Calculated properties

rev-vdW-DF2 gives Pt in place of one Mo atom in the top plane of the Mo(111) surface (remark: this method missed its lab check on pure metals) a Pt_Mo defect formation energy with chemical potentials from solid Pt and solid Mo of -0.95 eV and a segregation energy relative to the equivalent site 5.2 Å below the surface (negative if this site is favored) of -1.44 eV.
LAK on r2SCAN geometries predicts that an In atom (bonded to 6 O; 2.58 Å from the defect) at interstitial H (charge -1; as a hydroxyl; nearest metals Zn at 2.4 Å, In at 2.5 Å, Zn at 2.6 Å, In at 2.6 Å and Zn at 2.8 Å) in amorphous indium-zinc oxide (1:3 In:Zn) (remark: such values missed their lab check, which had only other elements; a learned potential made the glass; metals trap two of the electrons, and in HSE06 such forms are almost never as stable as charge +1; includes a lasting rearrangement of the glass) has a ¹¹⁵In quadrupolar coupling constant C_Q of 201 MHz.
transition-state theory on RPBE//r2SCAN+rVV10 predicts that the reaction O-H* + SiH3(NSi2H6) → O-SiH3* + disilazane (first ligand exchange) on hydroxylated m-HfO2(-111) with 2.3 terminal and 2.3 bridging OH groups per nm² (1.31 nm² simulation cell) (remark: r2SCAN+rVV10 missed its lab check on barriers; other bonds change too; the products lie above the transition state) has a log10 of the number of barrier crossings per second per free site from the gas at 1 Torr, 200 °C of -9.1, a log10 of the number of barrier crossings per second per free site from the gas at 1 Torr, 300 °C of -7.7 and a log10 of the number of barrier crossings per second per free site from the gas at 1 Torr, 400 °C of -6.7.
r2SCAN+rVV10 gives the etch step (*Si)2SiCl2 → the surface without it + SiCl2(g) (SiCl2 leaving; once the site has reacted with 1 HCl) on (2×1)-reconstructed Si(100) carrying one H on every dimer atom (in-plane supercell area: 1.18 nm2) (remark: its electronic state is in doubt; the saddle may be that of another motion) a ΔZPE‡ of -0.08 eV.
harmonic transition-state theory on optB88-vdW//rev-vdW-DF2 gives the reaction Ti(CH3CH(CH3)O)2(NH3)* → Ti(CH3CH(CH3)OH)(CH3CH(CH3)O)(NH2)* on N/Ti-terminated TiN(100) (remark: the same calculation in rev-vdW-DF2 missed its lab check on barriers) a log10(k_1/s⁻¹), forward step, T = 200 °C of 1.6, a log10(k_1/s⁻¹), forward step, T = 300 °C of 3.4, a log10(k_1/s⁻¹), forward step, T = 400 °C of 4.8 and a 300 °C reverse rate constant, log10(k/s⁻¹) of 11.1.
HSE06 hybrid DFT gives a defect pair of C substituting for Si and Ge substituting for Si in quartz (SiO2) [P3221] (charge +1, spin 1/2, about C1 symmetry, nucleus: O with 2 Si at 1.60 to 1.62 Å, 2.57 Å from the atom with the most spin) a p-orbital spin population in the atom's PAW sphere of 0.046 electrons.
DFT (PBEsol) predicts that rutile TiO2 with 1 Ti replaced by Bi and 1 O by F in a supercell of 8 formula units (most stable ordering identified (Cm), optimized at zero stress, undistorted rutile axes labeled so that a ≤ b) (remark: the same calculation in PBEsol on the r2SCAN+rVV10 structure missed its lab check) has an optical dielectric constant along the a axis of 6.03, an optical dielectric constant along the b axis of 6.03 and an ε_∞ along c of 7.29.
RPBE//rev-vdW-DF2 predicts that the reaction Ru(chd)(CO)3(g) → Ru(s) + 11/2 C(s) + 3/2 CO2(g) + 2 CH4(g) (chd: 1,3-cyclohexadiene) (remark: this method missed its lab check, putting depositions too far uphill) has a reaction energy without zero-point or thermal corrections of -2.92 eV, a Gibbs free energy change at 200 °C for gaseous reactants and products each at 1 bar of -4.29 eV, a Gibbs free energy change at 300 °C for gaseous reactants and products each at 1 bar of -4.55 eV and a Gibbs free energy change at 400 °C for gaseous reactants and products each at 1 bar of -4.81 eV.
LAK on r2SCAN geometries predicts that an In atom (neighbours O at 2.02, 2.12, 2.14 and 2.39 Å; nearest metal Zn at 2.93 Å; 1.66 Å from the defect) with the most spin in its sphere at an O vacancy (charge +1; the missing O was bonded to 2 In and 2 Zn; nearest metals In at 1.7 Å, In at 2.1 Å, Zn at 2.4 Å, Zn at 2.7 Å and Zn at 2.9 Å) in amorphous In-Ga-Zn-O (In:Ga:Zn = 5:1:6) (remark: a learned potential made the glass; it may ionize in a larger cell; this form is never the stable one in HSE06) has a s-projected atomic spin population (PAW sphere) of 0.111 electrons, a p-orbital spin population in the atom's PAW sphere of 0.082 electrons and a d contribution to the atomic spin moment inside the PAW sphere of 0.001 electrons.
ωB97M-V//r2SCAN+rVV10 predicts that the etch step (*N)2(*NH)SiF + H2O(g) → (*N)2SiF(OH)···*NH2 (H2O adding across the Si-N back bond (to *NH)) on β-Si3N4(0001) passivated by 6.0 NH2 and 6.0 NH per nm² (in-plane supercell area: 1.50 nm2) (remark: r2SCAN+rVV10 missed its lab check on barriers) has an activation energy from the adsorbed state of 1.83 eV, a saddle-point energy relative to the separated reactants of 1.41 eV and a reverse activation barrier, E_a,rev of 0.77 eV.
HSE06 (relaxed in HSE06) gives O_i in amorphous InGaZnO4 generated with a cooling rate of 270 K/ps (at a site where it rests at charge 0 as a peroxide ion, with O bonded to Ga at 2.10 Å, In at 2.19 Å, Ga at 2.28 Å, and O bonded to In at 2.22 Å, In at 2.24 Å) (remark: a learned potential made the glass; not checked against measurements, and a related check on crystals missed; one site in one model; includes a lasting rearrangement of the glass) a correlation energy U of -0.35 eV.
CCSD(T)//PBE0-D3(BJ) predicts that the gas-phase reaction TaBr5 + HF → TaFBr4 + HBr has a 298 K reaction enthalpy of -28.9 kJ mol⁻¹.
DFT (PBEsol) predicts that the (111)-oriented Al3Sc–Cl–Al3Sc sandwich with AuCu3-type leads and 11.5 interlayer atoms per nm² (lower layer first, close-packed directions parallel, aligned electrodes) (remark: the same calculation in r2SCAN missed its lab check; an idealized interface; the parted faces rebuild; a lower structure may exist) has a work of separation at the weakest cut of 0.15 J m⁻².
DFT (PBEsol) gives a 3-atom In cluster on hydroxylated α-Al2O3(0001), with 15.3 bridging OH per nm² (unreacted with the surface) (remark: the same calculation in r2SCAN+rVV10 missed its lab check) an energy of the heaped or upright form less the flat-lying form of -0.02 eV.
HSE06-D3(BJ)//r2SCAN+rVV10 gives the reaction CH3* + H* → CH4(g) (recombinative desorption) at the two atoms of one dimer (Ge-CH3 and Ge-H) on otherwise chlorine-terminated Si(001)-2×1 surface (computational cell spanning 2.36 nm^2) (remark: its k-points omit Γ, so the gap may be too wide) an E_LUMO − E_vac of the slab after reaction, with any gaseous byproduct removed of -4.87 eV.
r2SCAN meta-GGA gives an In atom (bonded to 6 O; 3.47 Å from the defect) at interstitial H (charge -1; as H on metal; nearest metals Zn at 1.8 Å, In at 1.8 Å, Ga at 2.3 Å, Zn at 2.6 Å and In at 3.5 Å) in amorphous In-Ga-Zn oxide (In:Ga:Zn = 3:1:2) (remark: not checked against measurements; a learned potential made the glass; usually not the lowest form at this charge; without the cell's charged background, about 0.2 eV higher per unit of positive charge; with the core hole its sign may differ) an initial-state In 1s core-level shift (CLS) from the mean In binding energy in the defect-free film of 0.27 eV and an initial-state In 1s core-level binding energy shift relative to the same atom in the defect-free structure of 0.08 eV.